Calculated properties

We ran PET-MAD-S 1.6 (machine-learned potential) on Al1 Ga5 P3 Sb3 in P3m1 and found that its lowest optical phonon frequency at Γ (imaginary shown as negative) is 36.14 1/cm, its directionally averaged lattice thermal conductivity κ_L at room temperature is 15.49 W/m-K, its phonon thermal conductivity κ_ph in the plane normal to c at room temperature is 18.62 W/m-K, its c-axis component of the lattice thermal conductivity tensor at room temperature is 9.221 W/m-K and its isotopically pure lattice thermal conductivity κ_pure at room temperature, averaged over x, y and z is 15.79 W/m-K.
When Ge3 Si1 Sn2 in P3m1 is calculated with hybrid DFT (HSE06), the lowest optical phonon frequency at Γ (imaginary shown as negative) is 45.72 1/cm.
When Ge1 Mg2 O6 Ti1 in C2/m (in the unit cell of Mg₂SiGeO₆) is calculated with DFT (PBEsol), the lowest optical phonon frequency at Γ (imaginary shown as negative) is 48.39 1/cm, the average high-frequency dielectric constant is 4.798 and the directionally averaged long-wavelength refractive index is 2.191.
When Zr2Nb4C3 in P-3m1 is calculated with DFT (PBEsol), the lowest optical phonon frequency at Γ (imaginary shown as negative) is -36.75 1/cm.
When Cl4 Fe1 Li1 in I4̄ is calculated with PET-OMat-S (machine-learned potential) (remark: doubtful: it relaxed to a cell whose proportions differ from the given one's by over 8%), the lowest optical phonon frequency at Γ (imaginary shown as negative) is 48.92 1/cm.
When SiGe in P63mc (+1% biaxial strain in the (10-10) plane, other dimensions held) is calculated with DFT (LDA), the lowest optical phonon frequency at Γ (imaginary shown as negative) is 65.38 1/cm.
When ordered Ga₀.₈Al₀.₂P₀.₈As₀.₂ in I4̄m2 is calculated with hybrid DFT (HSE06), the lowest optical phonon frequency at Γ (imaginary shown as negative) is 74.65 1/cm.
We ran MACE-MPA-0 (machine-learned potential) on Bi1 La6 S12 in R3̄ and found that its lowest optical phonon frequency at Γ (imaginary shown as negative) is -131.2 1/cm.
When Ba2ZnTe2F2 in P-4m2 (+2.25% shear strain between [001] and [100]) is calculated with DFT (PBEsol), the lowest optical phonon frequency at Γ (imaginary shown as negative) is 60.06 1/cm, the average high-frequency dielectric constant is 5.867 and the directionally averaged long-wavelength refractive index is 2.422.
When Sn4SSe2Te in P4/mmm is calculated with SevenNet-l3i5 (machine-learned potential), the lowest optical phonon frequency at Γ (imaginary shown as negative) is -88.12 1/cm.
We ran DFT (r2SCAN) on K1 Nb1 Se3 in R3̄ and found that its lowest optical phonon frequency at Γ (imaginary shown as negative) is 50.54 1/cm, its average high-frequency dielectric constant is 8.316 and its directionally averaged long-wavelength refractive index is 2.884.
We ran DFT (r2SCAN) on VRu2Zn in P4/mmm (-1.5% uniaxial strain along [110]) and found that its lowest optical phonon frequency at Γ (imaginary shown as negative) is 70.46 1/cm.
We ran MACE-MPA-0 (machine-learned potential) on ordered YGa₁.₅Al₁.₅ in Pmmm and found that its lowest optical phonon frequency at Γ (imaginary shown as negative) is 66.22 1/cm.
We ran PET-OMat-S (machine-learned potential) on chalcopyrite copper thiogallate in I4̄2d (-1% [110] uniaxial strain) and found that its lowest optical phonon frequency at Γ (imaginary shown as negative) is 76.01 1/cm.
We ran DFT (PBEsol) on AlB2-type zirconium boride (under +2.25% shear between [112̄0] and [11̄00]) and found that its lowest optical phonon frequency at Γ (imaginary shown as negative) is 453.8 1/cm.
We ran PET-MAD-S 1.6 (machine-learned potential) on Nb6 Ru1 Sn1 in Pm3̄ and found that its lowest optical phonon frequency at Γ (imaginary shown as negative) is 86.07 1/cm.
When Al3 In1 N1 Sb3 in R3m is calculated with DFT (r2SCAN), the lowest optical phonon frequency at Γ (imaginary shown as negative) is 53.08 1/cm.
We ran DFT (r2SCAN) on Ba3 O7 Ti2 in Fmm2 (uniaxial ε_[010] = -2.25%, ε_⊥ = 0) and found that its lowest optical phonon frequency at Γ (imaginary shown as negative) is 80.64 1/cm, its average high-frequency dielectric constant is 4.916 and its directionally averaged long-wavelength refractive index is 2.217.
We ran DFT (r2SCAN) on Ga1 La3 Zn2 in P4/mmm ((100) in-plane biaxial strain of +0.75%) and found that its lowest optical phonon frequency at Γ (imaginary shown as negative) is 57.87 1/cm.
We ran Stillinger-Weber (force field) on wurtzite cadmium monosulfide (under +0.75% shear between [0001] and [11̄00]) and found that its lowest optical phonon frequency at Γ (imaginary shown as negative) is 96.46 1/cm.
We ran DFT (r2SCAN) on SrNi2F6 in P-31m and found that its lowest optical phonon frequency at Γ (imaginary shown as negative) is 103.3 1/cm.
When Ba1 Cu2 Mg2 in I4/mmm (uniaxial ε_[001] = +1.5%, ε_⊥ = 0) is calculated with DFT (r2SCAN), the lowest optical phonon frequency at Γ (imaginary shown as negative) is 93.38 1/cm.
We ran DFT (r2SCAN) on Br1 Ca1 N1 Sr1 in P6₃mc (in the unit cell of SrCaNI) and found that its lowest optical phonon frequency at Γ (imaginary shown as negative) is 34.96 1/cm, its average high-frequency dielectric constant is 4.439, its directionally averaged long-wavelength refractive index is 2.107 and its double refraction (n_e − n_o) is -0.050.
We ran PET-OMat-S (machine-learned potential) on CdZn3S2Te2 in R3m and found that its lowest optical phonon frequency at Γ (imaginary shown as negative) is 26.47 1/cm.
We ran r²SCAN+D3(BJ) on Ba1 Bi2 O4 in C2/m and found that its lowest optical phonon frequency at Γ (imaginary shown as negative) is 36.88 1/cm.
When Ca1 Pd5 Si1 in P4/mmm is calculated with DFT (PBEsol), the lowest optical phonon frequency at Γ (imaginary shown as negative) is 84.56 1/cm, the ρ_ab (phonon-limited, 300 K) is 9.973 micro-ohm cm, the c-axis electron-phonon resistivity at room temperature is 9.122 micro-ohm cm, the electron-phonon coupling strength λ is 0.132 and the average distance an electron travels between collisions at room temperature is 21.27 nm.
When open-framework elemental silicon (Si24) (+1.6% [010] uniaxial strain) is calculated with DFT (LDA), the lowest optical phonon frequency at Γ (imaginary shown as negative) is 55.36 1/cm.
We ran DFT (r2SCAN) on Ag1 In2 P1 Se2 in I4̄m2 and found that its lowest optical phonon frequency at Γ (imaginary shown as negative) is 29.94 1/cm, its directionally averaged lattice thermal conductivity κ_L at room temperature is 1.728 W/m-K, its phonon thermal conductivity κ_ph in the plane normal to c at room temperature is 2.140 W/m-K and its isotopically pure lattice thermal conductivity κ_pure at room temperature, averaged over x, y and z is 1.735 W/m-K.
When In3AlS6 in R3 is calculated with DFT (PBEsol), the lowest optical phonon frequency at Γ (imaginary shown as negative) is 68.78 1/cm.
We ran MACE-MPA-0 (machine-learned potential) on C3 Nb1 Ta2 in Immm and found that its lowest optical phonon frequency at Γ (imaginary shown as negative) is 102.4 1/cm.
We ran DFT (PBEsol) on Hf3TiO8 in C2/m (on the lattice of Hf3ZrO8) and found that its lowest optical phonon frequency at Γ (imaginary shown as negative) is -106.0 1/cm.
We ran SevenNet-l3i5+D3(BJ) (machine-learned potential) on stannite Cu₂CdSiTe₄ (+3% equibiaxial strain in (110), other strain components zero) and found that its lowest optical phonon frequency at Γ (imaginary shown as negative) is 43.48 1/cm.